rev-vdW-DF2 predicts that free-standing h-BN monolayer with an Cr adatom (remark: the electrons may not be bound; such values missed their lab check) has a (0/1-) charge transition level above the VBM of 4.50 eV and a (0/-1) charge transition level relative to the vacuum level of -1.47 eV.